DFT results

crystal & symmetry & system & functional & remark & result \\
\hline
ThIrBi & - & (110) surface slab, approx. thickness 7 Å, Y instead of the outermost Th & mBEEF & - & WF 3.81 eV \\
Cd3SeTe2 & P-4m2 & - & DD-PBE0 & - & theoretical largest energy gap near the Fermi level 1.273 eV; theoretical electronic gap between occupied and empty levels 1.273 eV \\
NbV5W4 & P4/mmm & (110) surface, 8.6 Å film & LDA & - & D(E) averaged from about 0.2 eV below to about 0.2 eV above EF 1.048 states/eV per atom \\
ZrV2 & P63/mmc & (10-10) surface, 13.4 Å film & vdW-DF2 & - & WF 3.19 eV \\
Sc2InGa2N5(100) slab & C2/m & d_slab = 10.4 Å & PET-OMat-S (machine-learned potential) & - & surface energy per unit area 1.32 J/m² \\
Sc9HfAl2 & P4/mmm & point defect Sc(Al)^0, 24 atoms per supercell, pure elements as reference & vdW-DF-C09 & doubtful: it includes the strain energy of another functional's geometry & ΔEf 1.42 eV \\
tsumoite (bismuth monotelluride) & - & - & ωB97X & doubtful & theoretical largest energy gap near the Fermi level 2.493 eV; theoretical electronic gap between occupied and empty levels 2.493 eV \\
Cu4PtAg4 & I4/mmm & - & MACE-MPA-0 (machine-learned potential) & - & B0 107 GPa \\
SnSi5C6 & Cm & - & HSE06@PBE & - & theoretical largest energy gap near the Fermi level 2.875 eV; theoretical electronic gap between occupied and empty levels 2.875 eV \\
Y3CuSiS7 & P63 & Sb substituting for S (site 2 of 3), 1 in 14 & LDA & doubtful: the moment doesn't fit the electron count, so bands are partly filled on this k-mesh & net spin magnetization integrated over the cell 0.701 Bohr magnetons; maximum local spin moment 0.327 Bohr magnetons \\
SrZn3Ga2 & P6/mmm & neutral Sr vacancy, 36-atom cell, from the pure elements & PBEsol & doubtful & ΔEf 2.21 eV \\
Ti2PtPdGa2 & P-6m2 & Al substituting for Ga (next to 3 Pd, 2 Pt and 6 Ti), 1 in 12 & r²SCAN+SOC & doubtful: it includes the strain energy of another functional's geometry & ΔE_sub -0.17 eV \\
WNi3Zn2(101) slab & P4/mmm & d_slab = 5.1 Å & HSE06 & - & D(E) averaged from about 0.2 eV below to about 0.2 eV above EF 0.538 states/eV per atom \\
Cd25Fe2S27 & Imm2 & closely spaced dopants & r²SCAN+rVV10 & doubtful: it includes the strain energy of another functional's geometry & energy of the pair relative to the two isolated defects -0.234 eV \\
GaSiO3 & P-31m & - & PBEsol & - & conduction-band effective mass 0.39 m0 \\
Nb2MoCrN4 & C2/m & point defect Cr(Nb)^0, calculated in a cell of 32 atoms & PBEsol & - & D(E) averaged from about 0.4 eV below to about 0.4 eV above EF 0.357 states/eV per atom; degree of spin polarisation around EF 1.33 %; net spin magnetization integrated over the cell 0.137 Bohr magnetons; maximum local spin moment 1.883 Bohr magnetons \\